compound & space group & case & method & remark & result \\
\hline
orthorhombic Sn$_7$C & No. 25 & ε_[001] = -0.75%, uniaxial & MS2 & - & calculated electronic band gap 0.00 eV \\
rhombohedral Mg$_5$S$_2$Se$_2$Te & No. 160 & - & PBEsol & - & static dielectric constant κ 7.5 \\
triclinic Zn$_3$MgGe$_4$As$_8$ & No. 1 & - & r2SCAN+rVV10 & - & mean atomic volume 22.8 A^3/atom \\
HfZrS2Te2 & Cm & +2% biaxial strain in the (100) plane & rVV10 & - & mean atomic volume 28.3 A^3/atom \\
Sc2MnAuC & P4/mmm & at 6 GPa & MACE-MPA-0 (machine-learned potential) & not the ground state & lowest ω$_{opt}$(Γ) (< 0 if imaginary) 66.98 cm-1 \\
monoclinic PbMgP$_2$O$_8$ & No. 12 & cell parameters taken from MgSnP$_2$O$_8$ & PBEsol & - & calculated electronic band gap 1.26 eV \\
trigonal MoHf$_2$ & No. 164 & - & r²SCAN & - & DOS within ~0.2 eV of E$_F$ 1.091 states/eV per atom; direction-averaged Drude plasma frequency 4.096 eV; ω$_p$ (basal plane) 3.946 eV; Drude plasma energy ħω_p along the c axis 4.380 eV; mean ρ$_0$ × λ over crystal directions 10.69 10⁻¹⁶ Ω m²; basal-plane ρλ 11.34 10⁻¹⁶ Ω m² \\
tetragonal HgLi$_2$Br$_4$ & No. 121 & at 1.5 GPa & r²SCAN & - & (V − V$_0$)/V$_0$ -8.568 % \\
Ba2 Hf1 Mn1 O6 & Fm$\bar{3}$m & - & r²SCAN & not the ground state & net spin moment 0.30 μB per atom \\
triclinic WScMg$_2$S$_3$O$_3$ & No. 1 & - & HISS & - & mean atomic volume 15.6 A^3/atom \\
orthorhombic CaLi$_2$I$_4$ & No. 65 & - & HISS+SOC & - & calculated electronic band gap 4.95 eV \\
rhombohedral B$_2$AsSb & No. 160 & ε$_{biax}$ = +1.6% in the (0001) plane & WC & - & mean atomic volume 16.6 A^3/atom \\
tetragonal Sn$_2$Ru$_2$LaCa & No. 99 & - & mBEEF & - & DOS within ~0.2 eV of E$_F$ 0.562 states/eV per atom \\
tetragonal AlNbSc$_2$C & No. 123 & - & HSE12s & - & calculated electronic band gap 0.00 eV \\
monoclinic CdCo$_2$ZrHf & No. 5 & - & HISS+SOC & - & calculated electronic band gap 0.00 eV \\
rhombohedral AgLi$_3$Cl$_4$ & No. 160 & ε$_{biax}$ = +1% in the (0001) plane & r²SCAN & - & ε$_{zz}$ (z normal to the (0001) plane) -0.834 % \\